r²SCAN predicts that NaBa3Os2O9 (P63/mmc) has an imaginary part of the interband dielectric function at 3 eV of 3.0 and an imaginary part of the interband dielectric function at 5 eV of 2.1.
r²SCAN gives C14 GdRu2 an imaginary part of the interband dielectric function at 3 eV of 20 and an imaginary part of the interband dielectric function at 5 eV of 8.7.